## SeO2 in Pmc21, P substituting for Se (site 2 of 2), 1 in 8
rVV10 results
remark: doubtful: the cell isn't fully relaxed
net spin moment of the cell: 1 μB
largest spin moment on one atom: 0.145 μB

## Cl2H4MnO2 in C2/m, no. 12, neutral V_{H} defect, 36-atom cell
DFT (r2SCAN) results
remark: not the ground state
net spin moment of the cell: 19 μB

## modified spinel O4SiZn2, As_{O} defect (site 1 of 4), 1 in 16
DFT (r2SCAN) results
net spin moment of the cell: 1 μB
largest spin moment on one atom: 0.379 μB

## As2Cd in I4122, no. 98, Mn_{As} defect, 1 in 16
PBEsol+SOC results
net spin moment of the cell: 3.998 μB
largest spin moment on one atom: 3.673 μB
largest orbital moment on one atom, in size: 0.024 μB